Calculations on the surface reaction SiH₃Cl* → SiH₂Cl* + H* over CoSi(100) (Co/Si termination) at an iPr-dad coverage of 0.6 per nm² (1.56 nm² cell, iPr-dad: 1,4-diisopropyl-1,4-diazabutadiene) with harmonic transition-state theory on r²SCAN+rVV10//rev-vdW-DF2 (remark: the same calculation in rev-vdW-DF2 missed its lab check on clean surfaces' barriers; the slab's lower magnetic state isn't used) yield a log10(k_rev/s⁻¹) at 300 °C, per site at unit coverages of 6.0 and a decadic logarithm of the reactive sticking coefficient at 300 °C in the absence of blocking by the layer of 0.0.
Calculations on an O atom (bonded to 3 Ga; 2.85 Å from the defect) at interstitial H (charge +1; as a hydroxyl; nearest metals Zn at 2.4 Å, Ga at 2.5 Å, Ga at 2.8 Å, Ga at 2.8 Å and Ga at 2.9 Å) in amorphous Ga-Zn oxide (Ga:Zn = 2:1) with r2SCAN meta-GGA (remark: not checked against measurements; a learned potential made the glass; includes a lasting rearrangement of the glass; without the cell's charged background, about 0.2 eV higher per unit of positive charge; with the core hole its sign may differ) yield an initial-state ΔBE(O 1s) vs. the O mean in the defect-free film of 0.46 eV and an initial-state ΔBE(O 1s) vs. the same atom without the defect of 0.43 eV.
Calculations on layered hexagonal (held flat) ZnO with Na on 4.17% of the cation sites and Y on 4.17% of the cation sites (stress-free, one quasi-random Zn44Na2Y2O48 cell) with r²SCAN+rVV10 yield a mean net Bader charge of Zn of 1.30 e, a mean net Bader charge of Na of 0.85 e, a mean net Bader charge of Y of 2.16 e and a mean net Bader charge of O of -1.32 e.
Calculations on a parallel bilayer of MoSi2N4 with its upper layer shifted 5/12 of the cell's long diagonal from AbBcBbA AbBcBbA stacking (at -2% biaxial strain, sites lettered from the bottom, anions in capitals, AbBcBbA BcCaCcB is at 1/3) with r²SCAN+rVV10 (remark: not checked against measurements) yield a ΔE relative to AbBcBbA BcCaCcB stacking of 5.90 meV per unit cell, a vertical distance between the nearest atomic planes of adjacent layers of 3.030 angstrom and an electrostatic potential of the top vacuum region relative to the bottom one of 69.9 mV.
Calculations on the reaction Ta-N-H* + Ti(NMe2)4 → Ta-N-Ti(NMe2)3* + HNMe2 (next cycle's ligand exchange; following N-H* + TaCl5 → N-TaCl4* + HCl and then N-TaCl4* + NH3 → N-TaCl3(NH2)* + HCl and then N-TaCl3(NH2)* + NH3 → N-TaCl2(NH2)2* + HCl and then N-TaCl2(NH2)2* + NH3 → N-TaCl(NH2)3* + HCl and then N-TaCl(NH2)3* + NH3 → N-Ta(NH2)4* + HCl; the grafted Ta is bonded to one NH of the surface) on β-Si₃N₄(0001) surface with 6.0 NH₂/nm² and 6.0 NH/nm² (1.50 nm² surface cell) with HSE06-D3(BJ)//r²SCAN+rVV10 yield a computed electronic gap of the thin slab model with its surface states prior to the reaction step of 4.10 eV, a slab HOMO energy vs. vacuum before reaction of -4.96 eV and a lowest unoccupied energy level of the starting slab with respect to vacuum of -0.86 eV.
Calculations on the reaction O-W(NtBu)2(NMe2)* + OH → O-W(NtBu)2(OH)* + NMe2 (ligand's substitution by a radical; following O-H* + W(NtBu)2(NMe2)2 → O-W(NtBu)2(NMe2)* + HNMe2; the grafted W is bonded to one O of the surface) on α-cristobalite SiO₂(101) with single silanols (one OH per surface Si) at 4.9 per nm² (surface cell area 1.63 nm²) with r²SCAN+rVV10 yield a transition-state interatomic distance of the W–O bond made in the reaction of 1.92 angstrom, a TS bond length of the W–N bond that is cleaved of 3.14 angstrom and a lower bound on the imaginary frequency of the transition state of 95 cm-1.
Calculations on fluorine substituting for oxygen in amorphous indium gallium zinc oxide (In:Ga:Zn = 5:1:3) (average over sites) with HSE06 (relaxed in HSE06) (remark: a learned potential made the glass; not checked against measurements; a lower hop is often missed; one hop doesn't show how mobile it is) yield a minimum single-hop activation energy for F migration, q = +1 of 1.46 eV.
With DD-r²SCAN, we obtain for a defect pair of La at the Hf position and Mg at the Hf position in HZO (HfZrO₄) [Pc, No. 7] (chemically ordered alloy, most stable configuration at every charge state) (remark: the pair may not be bound; not checked against measurements) a minimum principal component of the elastic dipole tensor, charge state -3, Fermi level at the valence band maximum (positive for expansion) of 13.4 eV, an intermediate principal value of the elastic dipole tensor (positive = expansive) for charge state -3, Fermi level at the VBM of 25.2 eV and a P_1 in the -3 charge state for E_F = E_v (elastic dipole principal values ordered P_1 ≥ P_2 ≥ P_3, positive for dilatation of the crystal) of 32.5 eV.
Calculations on a defect pair of Ca at the Ga position and Hf at the Ga position in β-gallium oxide (charge +1, spin 1/2, on the Ga site with 6 O at a mean 2.00 Å and the Ga site with 6 O at a mean 2.00 Å, about C1 symmetry, nucleus: O with 2 Ga at 1.91 to 2.07 Å and 1 Ca at 2.29 Å, with the most spin) with DD-PBE0 on HSE06 geometries yield a ¹⁷O A_iso of -56.6 MHz, an axial component of the ¹⁷O hyperfine tensor, (A∥ − A_iso)/2 of -127 MHz, an electric quadrupole interaction constant eQV_zz/h of O-17 of -14.3 MHz and a Voronoi atomic spin population ρ of 0.857 electrons.
With r2SCAN meta-GGA, we obtain for a defect pair of Si at the La position and the O self-interstitial in hexagonal lanthanum oxide [P3̄m1, No. 164] (charge -1, at a 4-fold site of O, C1 but nearly Cs symmetry, local vibrational mode: the 4th highest of 5) (remark: its lab check passed, but had no case like this; the structure may be metastable in r2SCAN) a harmonic wavenumber of 764 cm-1, a ¹⁸O-labelled mode wavenumber in the harmonic approximation (label replacing the ¹⁶O of the defect) of 761 cm-1 and a harmonic wavenumber for ²⁸Si → ³⁰Si isotopic substitution at the Si atom of the defect of 761 cm-1.
Calculations on a defect pair of F at the O position and Mg at the Hf position in orthorhombic hafnium oxide (HfO₂) [Pca2₁, No. 29] (charge 0, spin 1/2, on the O site with 3 Hf at a mean 2.10 Å, about C1 symmetry, nucleus: Hf with 7 O at 2.02 to 2.24 Å, 2.24 Å from the atom with the most spin) with HSE06 hybrid DFT (remark: this charge is never the stable one; the electron may be partly the host's own; the isotropic part lacks core polarization) yield a ¹⁷⁷Hf A-tensor eigenvalue of smallest magnitude of -15.3 MHz, a ¹⁷⁷Hf principal hyperfine coupling constant (middle by magnitude) of -16.1 MHz and a principal component of A(¹⁷⁷Hf) with the largest absolute value of -16.5 MHz.
Calculations on an O atom (in CO; bonded to C; one of 2 alike) of the adsorbed product of the step Co(C5H5)(CO)* → Co(C5H5)* + CO* (earlier: CoCp(CO)2 dissociates at its bond to CO) on uncovered (111) face of rhodium (areal coverage of 1.01 per square nanometer) with RPBE ΔSCF on r²SCAN+rVV10 geometries (remark: its lab check passed, but had no case like this; may be in another magnetic state; the product may have lower forms) yield a BE(O 1s) relative to the Fermi edge with single-line experimental calibration of 530.42 eV.
With rev-vdW-DF2 on r²SCAN+rVV10 geometries, we obtain for the reaction Si-O + CH3OH → Si-OCH3 + H-O of one molecule with one Si-O bond in amorphous-phase HfSiO₄ (for one 1.6 Å Si–O bond chosen for a low-energy transition state, attacked Si bonded to 4 O, leaving O bonded to 1 Si and 1 Hf with a bond angle of 151°) (remark: barely checked against measurements; a learned potential made the glass; probably about 0.2 eV too low, to judge by coupled cluster on molecules; the search is unsure in glasses with a metal; the attacked bond doesn't fully break) a barrier height ΔE‡ relative to the infinitely separated molecule and glass of 0.44 eV.
Calculations on the splitting of surface-bound AlCl₃ into surface-bound AlCl₂ and Cl on the Al/Rh-terminated (110) face of RhAl already carrying 3.0 CH₂CHCH₂ adsorbates per square nanometer (1.01 nm² surface supercell) with r²SCAN+rVV10//rev-vdW-DF2 (remark: the same calculation in rev-vdW-DF2 missed its lab check on clean surfaces' barriers; the clean surface's value is doubtful) yield a difference in gas-referenced transition-state energy between the covered and clean surfaces (covered − clean) of 0.36 eV.
With RPBE on rescaled rev-vdW-DF2 geometries, we obtain for Ni substituting for one Mo atom in the first layer of the Mo(100) surface (remark: the same calculation in rev-vdW-DF2 missed its lab check on pure metals) a substitution energy relative to bulk Mo and ferromagnetic bulk Ni of -0.78 eV.
Calculations on MoCo2B4 [Immm] (averaged over orientations, single crystal with fully diffuse surfaces) with r²SCAN + a Boltzmann size-effect model (remark: not checked against measurements; its bulk resistivity comes from a calculation that missed its lab check) yield an electrical resistivity as a 5 nm thin film at 295 K of 26.9 uOhm cm, an electrical resistivity as a 10 nm thin film at 295 K of 19.6 uOhm cm, an electrical resistivity as a 20 nm thin film at 295 K of 15.6 uOhm cm and an electrical resistivity as a 50 nm thin film at 295 K of 13.1 uOhm cm.
Calculations on C on Si's site near the interface of pseudomorphic Si0.75Ge0.25 on Si(001) (3.4 Å into the Si0.75Ge0.25 from interface 1) with r2SCAN meta-GGA (remark: one site in one model; shallow levels aren't counted) yield a charge state with the lowest formation energy at every Fermi level in the Si₀.₇₅Ge₀.₂₅ gap of 0.00 e.
Calculations on a defect pair of Ga at the Ge position and Ga at the Ge position in rutile germanium dioxide (most stable geometry for each charge state) with HSE06 hybrid DFT (remark: the pair may not be bound; not checked against measurements) yield a minimum principal component of the elastic dipole tensor, charge state -2, Fermi level at the valence band maximum (positive for expansion) of 10.3 eV, an intermediate principal value of the elastic dipole tensor (positive = expansive) for charge state -2, Fermi level at the VBM of 10.9 eV and a P_1 in the -2 charge state for E_F = E_v (elastic dipole principal values ordered P_1 ≥ P_2 ≥ P_3, positive for dilatation of the crystal) of 13.5 eV.
With HSE06 on r²SCAN geometries, we obtain for Ni_In substitutional defect in the In core of a 60° full dislocation in cubic indium phosphide (InP) [F4̄3m, No. 216] (Burgers vector 1/2⟨110⟩, line along ⟨110⟩, glide plane (111), core structure: glide set, with a 5/7 ring and a single period, one defect per 16.7 Å of line) (remark: the same calculation in r2SCAN missed its lab check in Si) an E_b to the dislocation (E_b > 0 attractive), E_F at midgap, q_core = 0, q_bulk = -1 of 0.55 eV, a dislocation binding energy of the defect with charge 0, positive if attractive of 1.00 eV and a dislocation binding energy of the defect with charge -1, positive if attractive of 0.43 eV.
With HSE06 hybrid DFT, we obtain for a defect pair of N at the O position and Y at the Al position in α-alumina [R3̄c, No. 167] (most stable geometry for each charge state) (remark: not checked against measurements) a ΔV_rel (q = +1, E_F = E_V) of 15.6 Å3, a ΔV_rel (q = +1, E_F = E_C) of 23.8 Å3, a biaxial strain coefficient of the formation energy ((001) plane, tensile strain positive) in charge state +1, Fermi energy at the valence-band maximum of -320 meV/%, a minimum ∂E_form/∂ε over orientations, uniaxial tension along [100] with lateral relaxation, charge state +1, Fermi level at E_v of -182 meV/% and an upper limit over orientations of the formation energy vs. tensile strain slope, uniaxial stress along [100], charge +1, Fermi energy at the valence band edge of -76 meV/%.
With ωB97M-V/SMD//B3LYP-D4 with 12 explicit outer waters, we obtain for [Sc(H₃SiO₄)(OH)(H₂O)₄]+ in water (octahedral, singlet, ligand bound by 1 O, protonated at O ×3; ligand, in any protonation state: silicate) a net intrinsic atomic orbital charge of the outer-sphere water molecules of 0.54 e.
Calculations on K at the Zn position in orthorhombic Mg1 O2 Zn1 [Pmc2₁, No. 26] (ordered alloy) with r2SCAN meta-GGA yield a N_unpaired (q = 0) of 1 and a N_unpaired (q = -1) of 0.0.
Calculations on vacancy-mediated migration of Ca in cubic tantalum (Ta) [Im3̄m, No. 229] (substitutional on the Ta site, paired with V_Ta) with optB86b-vdW on r²SCAN geometries (remark: not checked against measurements) yield a migration energy for three-dimensional diffusion of 1.00 eV and an energy of the highest solute–vacancy exchange transition state above the lowest-energy solute–vacancy pair of 0.12 eV.
Calculations on a bilayer of H-WSeTe (Se-W-Te from the bottom) on H-WSeTe (Te-W-Se from the bottom) in AbA BaB stacking (stacking listed bottom to top, anions in uppercase) with r²SCAN+rVV10 (remark: not checked against measurements) yield a vertical distance between the nearest atomic planes of adjacent layers of 3.227 angstrom, a rigid-layer shear (C) mode frequency of 13.4 cm-1 and an interlayer breathing mode frequency in the rigid-layer approximation of 24.9 cm-1.